First-principles data

[HSE06-D3(BJ)//r2SCAN+rVV10] otherwise H-covered Si(110), reaction SiCl4(g) → SiCl3* + Cl* (dissociative adsorption) at two top atoms that face each other across a trough (bare Si and bare Si), 1.25 nm² cell (remark: not checked against measurements): energy of adsorption before reaction, with negative values for bound states = -0.47 eV, energy change on going from the separated reactants to the product = -2.48 eV
[r2SCAN+rVV10] hydroxylated α-cristobalite SiO₂(101) (single silanols, 4.9 OH/nm²), reaction O-H* + SnMe(NMe2)3 → O-SnMe(NMe2)2* + HNMe2 (first ligand exchange), 1.63 nm² cell (remark: not checked against measurements): energy change on reactant adsorption (adsorbed minus separated) = -1.35 eV, ΔE from infinitely separated reactants to infinitely separated products = -1.40 eV, energy of the separated products relative to the separated reactants for the best site identified = -1.48 eV, pre-desorption reaction energy E_rxn (vs. separated reactants) = -2.03 eV, gaseous product desorption energy = 0.63 eV
[HSE06-D3(BJ)//r2SCAN+rVV10] otherwise H-terminated Ge(110), reaction InCl3(g) → InCl2* + Cl* (dissociative adsorption) at two bonded surface atoms (bare Ge and bare Ge), 1.36 nm² cell (remark: not checked against measurements): energy of adsorption before reaction, with negative values for bound states = -1.37 eV, energy change on going from the separated reactants to the product = -2.57 eV
[r2SCAN+rVV10] (0001) surface of β-Si₃N₄ terminated by NH₂ (6.0 nm⁻²) and NH (6.0 nm⁻²), etch step (*N)2(*NH)Si(OCH3) + H2O(g) → (*N)2(*NH)Si(OH) + CH3OH(g) (H2O replacing OCH3), 1.50 nm² cell (remark: not checked against measurements): energy change on adsorption of the intact reactant (negative if bound) = -0.53 eV, relative energy of the separated products (separated reactants = 0) = -0.21 eV, energy change on forming the adsorbed products from the separated reactants = -0.83 eV, desorption energy of the gas-phase product = 0.62 eV